{"compound": "ZnAl2GeN4", "space_group": "Pmn21", "system": "(010) surface", "method": "r²SCAN+rVV10", "valence band maximum below the vacuum level [eV]": 5.52}
{"compound": "K₂MgGeTe₄", "space_group": "I4̄2m", "method": "r²SCAN+rVV10", "crystal density [g cm⁻³]": 4.37, "formation energy with respect to competing phases [meV per atom]": -28, "cohesive energy of the solid [eV atom⁻¹]": 3.07}
{"compound": "CaRh2Si", "space_group": "Pnma", "system": "(110) surface", "method": "r2SCAN meta-GGA", "E_surf [J/m²]": 1.30}
{"compound": "Er₅Co₂Te₂", "space_group": "Cmcm", "method": "r²SCAN+rVV10", "remark": "4f moments left out; the magnetic order is undecided", "maximum local magnetic moment [Bohr magnetons]": 1.00, "Js [T]": 0.00, "unsigned degree of spin polarisation at EF [%]": 6, "magnetic energy difference ΔE = E_other − EFM (lowest-energy other order) [meV per magnetic atom]": 4}
{"compound": "ScHf₂Ga₃", "space_group": "Imm2", "system": "(114) facet", "method": "r2SCAN meta-GGA", "E_surf [J/m²]": 1.60}
{"compound": "sulvanite-type Cu3TaS4", "space_group": "P-43m", "experimental value": "band gap 2.75 eV (sulvanite)", "method": "HSE06 hybrid DFT", "calculated Eg [eV]": 2.98}
{"compound": "orthorhombic yttrium fluoride", "space_group": "Pnma", "method": "r2SCAN meta-GGA", "net magnetization [Bohr magnetons per atom]": 0.00}
{"compound": "pyrochlore Lu2V2O7", "space_group": "Fd-3m", "method": "Boltzmann equation in r²SCAN", "r2SCAN Boltzmann-equation mean phonon linewidth relative to frequency at 300 K [%]": 25.01}